{"compound": "V2CrS6", "space_group": "P-1, No. 2", "system": "substitutional molybdenum impurity at the chromium site, 1 out of 4", "method": "LDA", "remark": "doubtful: it includes the strain energy of another functional's geometry", "substitution energy E_sub [eV]": -0.3}
{"compound": "Rh3Pd", "space_group": "P4/mmm, No. 123", "system": "substitutional ruthenium impurity at the rhodium site (next to 12 Rh), 1 out of 24", "method": "r²SCAN+SOC", "remark": "doubtful: it includes the strain energy of another functional's geometry", "substitution energy E_sub [eV]": -0.1}
{"compound": "Sr2LuBiO6", "space_group": "R-3, No. 148", "system": "substitutional tin impurity at the bismuth site, 1 out of 4", "method": "HSE06", "remark": "doubtful: it includes the strain energy of another functional's geometry", "substitution energy E_sub [eV]": -0.2}
{"compound": "InGa3Se4", "system": "substitutional aluminum impurity at the gallium site (site 3 of 3) in a sheet, 1 out of 12", "method": "PBEsol", "substitution energy E_sub [eV]": -0.3}
{"compound": "Y8C3NS4", "space_group": "R-3m", "system": "Cl substituting for S (site 2 of 2), 1 in 8", "method": "vdW-DF3-opt2", "remark": "doubtful: it includes the strain energy of another functional's geometry", "substitution energy E_sub [eV]": 0.6}
{"compound": "MgTaIrZn", "space_group": "F-43m, No. 216", "system": "substitutional copper impurity at the iridium site, 1 out of 8", "method": "r2SCAN", "substitution energy E_sub [eV]": 2.4}
{"compound": "KB2SbO6", "space_group": "R-3, No. 148", "system": "substitutional phosphorus impurity at the antimony site, 1 out of 4", "method": "r²SCAN+D3(BJ)-ATM", "substitution energy E_sub [eV]": -0.5}
{"compound": "Ti4Al", "space_group": "C2/c, No. 15", "system": "substitutional thallium impurity at the aluminum site, 1 out of 6", "method": "PBEsol", "substitution energy E_sub [eV]": 0.9}
{"compound": "Be3Nb", "space_group": "R-3m, No. 166", "system": "substitutional hafnium impurity at the niobium site (16-fold site), 1 out of 12", "method": "HSE06", "remark": "doubtful: it includes the strain energy of another functional's geometry", "substitution energy E_sub [eV]": 0.6}
{"compound": "ZrTiSn", "space_group": "P4/nmm, No. 129", "system": "substitutional tantalum impurity at the zirconium site, 1 out of 8", "method": "r2SCAN", "substitution energy E_sub [eV]": 1.5}
{"compound": "CaZn2TeO6", "space_group": "R3, No. 146", "system": "substitutional fluorine impurity at the oxygen site (site 1 of 2), 1 out of 24", "method": "PBEsol", "substitution energy E_sub [eV]": -0.4}
{"compound": "BeCdSn2As4", "space_group": "I-4", "system": "Bi substituting for Sn (site 2 of 2), 1 in 8", "method": "rSCAN", "remark": "doubtful: it includes the strain energy of another functional's geometry", "substitution energy E_sub [eV]": 1.3}
{"compound": "Ta2Si", "space_group": "Pnma, No. 62", "system": "substitutional ruthenium impurity at the tantalum site (10-fold site), 1 out of 16", "method": "PET-OMat-S (machine-learned potential)", "substitution energy E_sub [eV]": 0.1}
{"compound": "In2Ga3PAs4", "space_group": "Cm, No. 8", "system": "substitutional cadmium impurity at the indium site (next to 3 As and 1 P), 1 out of 6", "method": "PET-OMat-S (machine-learned potential)", "substitution energy E_sub [eV]": 0.5}
{"compound": "Pt3In", "space_group": "C2/m, No. 12", "system": "substitutional tin impurity at the indium site, 1 out of 8", "method": "r²SCAN+rVV10+SOC", "remark": "doubtful: it includes the strain energy of another functional's geometry", "substitution energy E_sub [eV]": 0.3}
{"compound": "AlB2-type MoB2", "system": "substitutional chlorine impurity at the boron site, 1 out of 16", "method": "TPSS", "remark": "doubtful: it includes the strain energy of another functional's geometry", "substitution energy E_sub [eV]": 5.3}
{"compound": "Zn3Al2Zr3N8", "space_group": "Cm", "system": "P substituting for N (site 5 of 6), 1 in 16", "method": "r²SCAN+rVV10", "substitution energy E_sub [eV]": 0.8}
{"compound": "ZrTiSe4", "space_group": "P2/m, No. 10", "system": "substitutional cerium impurity at the zirconium site, 1 out of 4", "method": "HSE06+D3(BJ)", "remark": "doubtful: it includes the strain energy of another functional's geometry", "substitution energy E_sub [eV]": 0.0}
{"compound": "HfGe5N8", "space_group": "R-3m", "system": "P substituting for N (next to 4 Ge), 1 in 16", "method": "r2SCAN", "substitution energy E_sub [eV]": 2.1}
{"compound": "AuCu2Zn", "space_group": "P4/mmm, No. 123", "system": "substitutional gallium impurity at the zinc site, 1 out of 8", "method": "r²SCAN+SOC", "substitution energy E_sub [eV]": 0.1}
{"compound": "C15 TaV2", "space_group": "Fd-3m", "system": "Cd substituting for Ta, 1 in 8", "method": "r²SCAN+SOC", "substitution energy E_sub [eV]": 1.6}
{"compound": "half-Heusler VRuSb", "system": "substitutional osmium impurity at the ruthenium site, 1 out of 8", "method": "PET-OMat-S (machine-learned potential)", "substitution energy E_sub [eV]": 0.4}
{"compound": "MgAs2", "space_group": "I4122, No. 98", "system": "substitutional lithium impurity at the magnesium site, 1 out of 16", "method": "r²SCAN+D3(BJ)-ATM", "substitution energy E_sub [eV]": 1.1}
{"compound": "CdSiP2 chalcopyrite", "system": "substitutional copper impurity at the cadmium site, 1 out of 8", "method": "LDA", "remark": "doubtful: it includes the strain energy of another functional's geometry", "substitution energy E_sub [eV]": 0.7}